formula & system & functional & remark & result \\
\hline
non-crystalline In–Ga–Zn oxide with [In]:[Ga]:[Zn] = 1:1:4 & Zn atom (bonded to 4 O at 1.88 to 2.07 Å), defect-free, melt-quenched sample 2 & DFT (r2SCAN) & such values missed their lab check; a learned potential made the glass & ⁶⁷Zn NQCC (C_Q) 21.1 MHz; EFG asymmetry parameter η 0.85 \\
amorphous InGaZnO4 (cooled at 3 K/ps) & Zn atom (bonded to 4 O at 1.97 to 2.03 Å), defect-free, quenched sample 5 & r2SCAN with semicore states & such values missed their lab check; a learned potential made the glass & ⁶⁷Zn NQCC (C_Q) 29.4 MHz \\
non-crystalline In–Ga–Zn oxide with [In]:[Ga]:[Zn] = 5:1:6 & Zn atom (bonded to 4 O at 1.88 to 2.05 Å), defect-free, melt-quenched sample 1 & LAK on r2SCAN geometries & such values missed their lab check; a learned potential made the glass; the sign means little, as η is near 1 & ⁶⁷Zn NQCC (C_Q) 22.8 MHz \\
non-crystalline In–Ga–Zn oxide with [In]:[Ga]:[Zn] = 1:3:6 & Zn atom (bonded to 4 O; 3.31 Å from the defect) at interstitial H (charge -1; as H on metal; nearest metals Zn at 1.7 Å, Zn at 1.7 Å, Zn at 2.9 Å, Ga at 3.0 Å and Zn at 3.3 Å) & DFT (r2SCAN) & such values missed their lab check; a learned potential made the glass; usually not the lowest form at this charge; includes a lasting rearrangement of the glass & ⁶⁷Zn NQCC (C_Q) 27.2 MHz; EFG asymmetry parameter η 0.48 \\
Ga-Zn-O in the amorphous phase (Ga:Zn at. ratio 1:5) & Zn atom (bonded to 4 O; 3.85 Å from the defect) at an O vacancy holding one H (charge -1; as H on metal; the missing O was bonded to 4 Zn; nearest metals Zn at 1.4 Å, Zn at 1.6 Å, Zn at 1.8 Å, Zn at 2.2 Å and Zn at 3.6 Å) & DFT (r2SCAN) & such values missed their lab check; a learned potential made the glass; metals trap two of the electrons, and in HSE06 such forms are almost never as stable as charge +1; the sign means little, as η is near 1 & ⁶⁷Zn NQCC (C_Q) 34.9 MHz; EFG asymmetry parameter η 0.96 \\
Ga-Zn-O in the amorphous phase (Ga:Zn at. ratio 1:1) & Zn atom (bonded to 4 O; 2.78 Å from the defect) at an O vacancy (charge +2; the missing O was bonded to 1 Ga and 3 Zn; nearest metals Ga at 2.5 Å, Zn at 2.6 Å, Zn at 2.7 Å, Zn at 2.8 Å and Ga at 3.6 Å) & HSE06 on r2SCAN geometries & such values missed their lab check; a learned potential made the glass; includes a lasting rearrangement of the glass & ⁶⁷Zn NQCC (C_Q) 22.6 MHz \\
amorphous In-Ga-Zn oxide (In:Ga:Zn = 1:4:1) & Zn atom (bonded to 5 O; 2.92 Å from the defect) at an O vacancy holding one H (charge +1; as H on metal; the missing O was bonded to 3 Ga; nearest metals Ga at 1.8 Å, Ga at 2.0 Å, Ga at 2.2 Å, Ga at 3.1 Å and Zn at 3.1 Å) & LAK on r2SCAN geometries & such values missed their lab check; a learned potential made the glass & ⁶⁷Zn NQCC (C_Q) -15.7 MHz \\
non-crystalline In–Ga–Zn oxide with [In]:[Ga]:[Zn] = 2:1:1 & Zn atom (neighbours O at 1.89, 1.91 and 2.06 Å; H at 1.66 Å; nearest metal In at 2.88 Å; 1.66 Å from the defect) at an O vacancy holding one H (charge -1; as H on metal; the missing O was bonded to 3 In and 1 Zn; nearest metals Ga at 1.6 Å, In at 1.7 Å, In at 2.4 Å, Zn at 3.0 Å and In at 3.6 Å) & DFT (r2SCAN) & such values missed their lab check; a learned potential made the glass; metals trap two of the electrons, and in HSE06 such forms are almost never as stable as charge +1 & ⁶⁷Zn NQCC (C_Q) -24.7 MHz; EFG asymmetry parameter η 0.70 \\
non-crystalline In–Ga–Zn oxide with [In]:[Ga]:[Zn] = 5:1:3 & Zn atom (bonded to 4 O; 2.56 Å from the defect) at interstitial H (charge -1; as a hydroxyl; nearest metals Zn at 2.6 Å, In at 2.6 Å, Zn at 3.0 Å, In at 3.0 Å and In at 3.2 Å) & LAK on r2SCAN geometries & such values missed their lab check; a learned potential made the glass; it may ionize in a larger cell; metals trap two of the electrons, and in HSE06 such forms are almost never as stable as charge +1; includes a lasting rearrangement of the glass & ⁶⁷Zn NQCC (C_Q) -13.5 MHz \\
non-crystalline In–Ga–Zn oxide with [In]:[Ga]:[Zn] = 2:2:1 & Zn atom (bonded to 4 O; 2.50 Å from the defect) at interstitial H (charge +1; as a hydroxyl; nearest metals Ga at 2.3 Å, Zn at 2.5 Å, Zn at 2.9 Å, In at 3.0 Å and In at 3.1 Å) & DFT (r2SCAN) & such values missed their lab check; a learned potential made the glass; the sign means little, as η is near 1 & ⁶⁷Zn NQCC (C_Q) 12.7 MHz; EFG asymmetry parameter η 0.91 \\
non-crystalline In–Ga–Zn oxide with [In]:[Ga]:[Zn] = 3:1:1 & Zn atom (bonded to 4 O; 3.44 Å from the defect) at an O vacancy (charge +2; the missing O was bonded to 2 In and 2 Zn; nearest metals In at 2.0 Å, Zn at 2.3 Å, Zn at 2.3 Å, In at 3.0 Å and Zn at 3.4 Å) & LAK on r2SCAN geometries & such values missed their lab check; a learned potential made the glass; includes a lasting rearrangement of the glass & ⁶⁷Zn NQCC (C_Q) 15.9 MHz \\
In-Zn-O in the amorphous phase (In:Zn at. ratio 1:1) & Zn atom (bonded to 4 O at 1.89 to 2.04 Å) (the higher in coupling of 2 such), defect-free, melt-quenched sample 1 & DFT (r2SCAN) & such values missed their lab check; a learned potential made the glass & ⁶⁷Zn NQCC (C_Q) -22.8 MHz; EFG asymmetry parameter η 0.62 \\